DFT results

Calculations on C16H18Cu4I4N6 in P-1 with r2SCAN with spin–orbit coupling yield a band gap Eg including spin-orbit coupling (r2SCAN) of 0.94 eV. As measured, ZrO2 (phase not stated) has a band gap of 5.8 eV (gate oxide). With r2SCAN with spin–orbit coupling, we obtain for orthorhombic-I zirconium(IV) oxide a band gap Eg including spin-orbit coupling (r2SCAN) of 4.28 eV. Calculations on HfCaNa₂Se₄ in P2/m with r2SCAN with spin–orbit coupling yield a band gap Eg including spin-orbit coupling (r2SCAN) of 1.13 eV. With r2SCAN with spin–orbit coupling, we obtain for calcium carbonate (CaCO₃) in Pnma a band gap Eg including spin-orbit coupling (r2SCAN) of 5.53 eV. Calculations on Ga₂BaTe₄ in I422 with r2SCAN with spin–orbit coupling yield a band gap Eg including spin-orbit coupling (r2SCAN) of 0.56 eV. Calculations on Tl2Y2TiS6 in C2/m with r2SCAN with spin–orbit coupling yield a band gap Eg including spin-orbit coupling (r2SCAN) of 0.90 eV. With r2SCAN with spin–orbit coupling, we obtain for C₁₂H₂₀F₂GeN₂O₂ in C2/c a band gap Eg including spin-orbit coupling (r2SCAN) of 5.12 eV. Calculations on K8Cr4UO18(NO3)2 in P-1 with r2SCAN with spin–orbit coupling yield a band gap Eg including spin-orbit coupling (r2SCAN) of 2.45 eV. Calculations on Ba9As4S15 in R3m with r2SCAN with spin–orbit coupling yield a band gap Eg including spin-orbit coupling (r2SCAN) of 2.18 eV. Calculations on niobium(V) fluoride (NbF₅) in Pmc2₁ with r2SCAN with spin–orbit coupling yield a band gap Eg including spin-orbit coupling (r2SCAN) of 5.64 eV. With r2SCAN with spin–orbit coupling, we obtain for Sr₅Si₂N₆ in C2/m a band gap Eg including spin-orbit coupling (r2SCAN) of 2.35 eV. With r2SCAN with spin–orbit coupling, we obtain for BiSr₄Te₂Br in I4/mmm a band gap Eg including spin-orbit coupling (r2SCAN) of 0.88 eV. Calculations on TiK₂Se₃ in C2/c with r2SCAN with spin–orbit coupling yield a band gap Eg including spin-orbit coupling (r2SCAN) of 1.16 eV. Calculations on pyrochlore yttrium digermanate in Fd3̄m with r2SCAN with spin–orbit coupling yield a band gap Eg including spin-orbit coupling (r2SCAN) of 4.10 eV. With r2SCAN with spin–orbit coupling, we obtain for InTaTe₂O₈ in Pca2₁ a band gap Eg including spin-orbit coupling (r2SCAN) of 2.88 eV. With r2SCAN with spin–orbit coupling, we obtain for Ti2Pt2InBi in I-42d a band gap Eg including spin-orbit coupling (r2SCAN) of 0.78 eV.